DFT results

With r2SCAN, we obtain for Ni4Al3Si (Im-3m) a ρ<sub>calc</sub> of 6.24 g/cm3, an E<sub>hull</sub> (compound itself excluded from the hull) of 14 meV/atom, an atomization energy per atom of 4.87 eV per atom and a density of states at the Fermi energy of 0.32 per eV per atom.
Calculations on CuMnS2 (Pna21) with r2SCAN yield a ρ<sub>calc</sub> of 3.99 g/cm3, an E<sub>hull</sub> (compound itself excluded from the hull) of 25 meV/atom, an atomization energy per atom of 3.94 eV per atom and a density of states at the Fermi energy of 0.40 per eV per atom.
In the lab, Sb2S3 (orthorhombic, Pnma) shows a band gap of 1.72 eV (298 K, direct). Calculations on monoclinic antimony sulfide (Sb<sub>2</sub>S<sub>3</sub>) (P2<sub>1</sub>/m) with r²SCAN+rVV10 yield a calculated E<sub>gap</sub> of 1.04 eV.
With HSEsol, we obtain for cubic LaSe<sub>2</sub>Tl (Fm-3m) a calculated E<sub>gap</sub> of 1.28 eV.
Calculations on trigonal Cl<sub>6</sub>MgNiRb<sub>2</sub> (P-3m1) with r²SCAN+rVV10 yield a V/N of 24.1 Å³ per atom.
With r2SCAN, we obtain for cubic CdPd<sub>4</sub>Zr<sub>3</sub> (Im-3m) an E<sub>f</sub> of -0.53 eV per atom.
With r2SCAN, we obtain for orthorhombic GeLa<sub>3</sub> (Cmcm) a ρ<sub>calc</sub> of 6.20 g/cm3 and an atomization energy per atom of 4.46 eV per atom.
Calculations on tetragonal OS<sub>2</sub>V<sub>2</sub> (I4/mmm) with r2SCAN yield a current spin polarization along the optimal direction of 0.0 %, a largest altermagnetic band splitting of 0.00 eV, an avg. altermagnetic splitting ΔE<sub>avg</sub> of 0.000 eV and an E(lowest non-altermagnetic order) − E(lowest altermagnetic order) of -1.2 meV per magnetic atom.
Calculations on orthorhombic HI<sub>5</sub>W<sub>2</sub> (Amm2) with r²SCAN+U+rVV10 yield a V/N of 35.0 Å³ per atom.
With r²SCAN+rVV10, we obtain for rhombohedral gadolinium oxyhydroxide (GdO(OH)) (R3m) a net magnetization of 0.00 μB per atom.
Calculations on cubic potassium hexafluoroprotactinate(V) (KPaF<sub>6</sub>) (Fm-3m) with HSE06 yield a calculated E<sub>gap</sub> of 7.03 eV.
Calculations on orthorhombic BFe<sub>2</sub>Ni (Pnma) with r2SCAN yield a V/N of 9.8 Å³ per atom.